| compound | case | theory | remark | result |
|---|---|---|---|---|
| monolayer of ZrSe2 atop a polar In2S3 monolayer isostructural with α-In2Se3 | 1x1 on 1x1, misfit strain in the polar layer, its P away from ZrSe2, 6-coordinate side at the interface | rev-vdW-DF2 | not checked against measurements; rough, as the gap is nearly or fully closed | valence band offset (VBO) of ZrSe2 measured upward from the polar layer's valence band edge 1.192 eV; valence band maximum of ZrSe2 relative to the vacuum level below the polar layer -4.401 eV; conduction band offset of ZrSe2 relative to the polar layer 0.303 eV; conduction-band minimum (CBM) energy of ZrSe2, with the vacuum level below the polar layer set to zero -4.015 eV |
| stack of HfO2/SiO2 on Si0.5Ge0.5(001) strained to Si | interface 1, the upper (001) face of Si0.5Ge0.5 against SiO2 | DFT-r2SCAN | one small model of the interface; the alloy is an ordered stand-in; the same calculation in HSE06 missed its lab check | height of the Si0.5Ge0.5 valence band maximum above that of amorphous SiO2 3.86 eV; electron barrier height from the Si0.5Ge0.5 CBM to the amorphous SiO2 CBM 2.08 eV |
| stack of SiO2 on Si(110) (model 2) | interface no. 1 | TASK | one small model of the interface; the same calculation in HSE06 missed its lab check | hole barrier from Si into amorphous SiO2 (VBM of Si minus VBM of amorphous SiO2) 3.43 eV; CB offset for electrons in silicon at the barrier of amorphous SiO2, EC(a-SiO2) − EC(Si) 4.07 eV |
| stack of monoclinic ZrO2(001) on amorphous SiO2 | interface no. 1 | DFT-HSE06 | one small model of the interface; this method missed its lab check | valence band offset (VBM of monoclinic ZrO2 less that of amorphous SiO2) 0.53 eV; conduction band offset (CBM of amorphous SiO2 less that of monoclinic ZrO2) 1.73 eV |
| two-layer heterojunction with InSe above and polar α-In2Se3 below | 1x1 on 1x1, misfit strain in the polar layer, its P away from InSe, 6-coordinate side at the interface | rev-vdW-DF2 | not checked against measurements | valence band offset (VBO) of InSe measured upward from the polar layer's valence band edge 0.366 eV; valence band maximum of InSe relative to the vacuum level below the polar layer -4.942 eV |
| Si4O5N2 on (001)-oriented silicon | interface no. 1 | TASK | one small model of the interface; the same calculation in HSE06 missed its lab check | hole barrier from Si into amorphous Si4O5N2 (VBM of Si minus VBM of amorphous Si4O5N2) 2.37 eV; CB offset for electrons in silicon at the barrier of amorphous Si4O5N2, EC(a-Si4O5N2) − EC(Si) 3.25 eV |
| stack of SiO2 on 4H-SiC(1-100) | interface no. 2 | DFT-HSE06 | one small model of the interface; this method missed its lab check | valence band offset (VBM of 4H-SiC less that of amorphous SiO2) 2.50 eV; conduction band offset (CBM of amorphous SiO2 less that of 4H-SiC) 1.84 eV |
| stack of h-BN on monolayer WSe2 | interface no. 2 | HISS | the same calculation in HSE06 missed its lab check | valence band offset (VBM of monolayer WSe2 less that of h-BN) 1.81 eV; conduction band offset (CBM of h-BN less that of monolayer WSe2) 2.62 eV |
| a stack of orthorhombic HfO2(100) on amorphous Al2O3 | interface 1 | DFT-HSE06 | one small model of the interface; this method missed its lab check | valence band offset (VBM of orthorhombic HfO2 less that of amorphous Al2O3) -0.34 eV; conduction band offset (CBM of amorphous Al2O3 less that of orthorhombic HfO2) -0.25 eV |
| stack of GeO2 on Ge(001) (model 2) | interface no. 2 | DFT-r2SCAN | one small model of the interface; the same calculation in HSE06 missed its lab check | hole barrier from Ge into amorphous GeO2 (VBM of Ge minus VBM of amorphous GeO2) 2.66 eV; CB offset for electrons in germanium at the barrier of amorphous GeO2, EC(a-GeO2) − EC(Ge) 1.02 eV |
| monolayer SnS2 on a polar monolayer of α-In2Se3-type Ga2S3 | 1×1 on 1×1 cells, the polar layer strained to fit, the polar layer's dipole away from SnS2, which lies on its sixfold side | rev-vdW-DF2 | not checked against measurements | valence band offset (VBO) of SnS2 measured upward from the polar layer's valence band edge 0.150 eV; valence band maximum of SnS2 relative to the vacuum level below the polar layer -5.569 eV; conduction band offset of SnS2 relative to the polar layer 0.105 eV; conduction-band minimum (CBM) energy of SnS2, with the vacuum level below the polar layer set to zero -4.066 eV |
| HfO2/SiO2 bilayer on Si(001) | interface 2, the first interface of SiO2 with HfO2 | DFT-HSE06 | one small model of the interface; this method missed its lab check | height of the valence band edge of amorphous SiO2 above that of amorphous HfO2 -0.31 eV; CBO, CBM of a-HfO2 minus CBM of a-SiO2 -1.61 eV |